Calculated properties

* the aqueous oxidation of the Zn-S bond of Zn(OH)(H2O)2-SH (a cluster model of ZnS) by H2O2, 3 further explicit waters, etchant at 1 mol/L, multistep oxidation: PBE0-D3(BJ)/SMD//B3LYP-D4 (remark: this method missed its lab check; includes the metal's uptake of water; the metal may hold too few waters) complexation free energy at 25 °C (reactant complex minus separated reactants) -13.7 kJ/mol, ΔG‡(TS1) vs. separated reactants (Zn–O formation + H transfer, 25 °C) 19.2 kJ/mol, G_rel of the intermediate after coordination of a new non-water ligand to the metal and before bond cleavage (25 °C, reference: separated reactants) -7.5 kJ/mol, Gibbs energy of the second transition state relative to the separated reactants (Zn-O forms, S-O forms, Zn-S breaks, O-O breaks and H transfer, 25 °C) 99.5 kJ/mol, ΔG(separated reactants → product complex) at 25 °C -164.1 kJ/mol
* aqueous Sn-O scission with the HF/H₃O⁺ pair as the etchant (SnF₃-OSn(OH)₃ cluster for SnO₂), 3 extra explicit H2O, [preassociated etchant] = 1 M, via initial coordination of the entering group to the metal: r²SCAN-D4/SMD//B3LYP-D4 (remark: this method missed its lab check; includes the metal's uptake of water; the metal may hold too few waters; forms with a further bridge, which can be much lower, were left out) complexation free energy at 25 °C (reactant complex minus separated reactants) -175.5 kJ/mol, ΔG‡(TS1) vs. separated reactants (Sn–F formation + H transfer, 25 °C) -119.6 kJ/mol, G_rel of the intermediate after coordination of a new non-water ligand to the metal and before bond cleavage (25 °C, reference: separated reactants) -199.5 kJ/mol, Gibbs energy of the Sn–O cleavage transition state (TS2) at 25 °C measured from the reactants at infinite separation -137.7 kJ/mol
* aqueous-phase oxidation of In(OH)₂(H₂O)-PH₂ (a model cluster for InP) with H₂O₂ at the In-P bond, 4 additional explicit water molecules, 1 M etchant, stepwise oxidation: LC-ωPBE-D3(BJ)/SMD//B3LYP-D4 (remark: this method missed its lab check; includes the metal's uptake of water; the metal may hold too few waters) complexation free energy at 25 °C (reactant complex minus separated reactants) -13.6 kJ/mol, ΔG‡(TS1) vs. separated reactants, P-O forms, O-O breaks, 2 H transfers, 25 °C 118.8 kJ/mol, ΔG_rel of the first intermediate vs. separated reactants, oxidant dissociated, bond still intact, metal without any new group except water, 25 °C -348.4 kJ/mol, free energy of the second transition state (2 hydrogen transfers) with respect to the isolated reactants at 25 °C -317.3 kJ/mol, Gibbs energy of intermediate II relative to the separated reactants, post-oxidant-cleavage, bond intact, no new non-water group on the metal, 25 °C -318.4 kJ/mol, ΔG‡ for In-P bond cleavage via TS3 measured from the separated reactants at 25 °C -304.2 kJ/mol
* HCl attack on a ScCl₂(H₂O)-NHSc(OH)₂(H₂O) cluster representing ScN with Sc–N bond rupture in aqueous medium, 3 extra explicit H2O, [preassociated etchant] = 1 M, via initial coordination of the entering group to the metal: LC-ωPBE-D3(BJ)/SMD//B3LYP-D4 (remark: this method missed its lab check; includes the metal's uptake of water; the metal may hold too few waters; forms with a further bridge, which can be much lower, were left out) complexation free energy at 25 °C (reactant complex minus separated reactants) -119.5 kJ/mol, Gibbs energy of activation Δ‡G for TS1 measured from the isolated reactants (formation of the Sc-Cl bond, 25 °C) -93.6 kJ/mol, G_rel of the intermediate after coordination of a new non-water ligand to the metal and before bond cleavage (25 °C, reference: separated reactants) -140.4 kJ/mol, ΔG(separated reactants → TS2) for Sc–N bond cleavage with transfer of hydrogen at 25 °C -74.3 kJ/mol, ΔG(separated reactants → product complex) at 25 °C -181.4 kJ/mol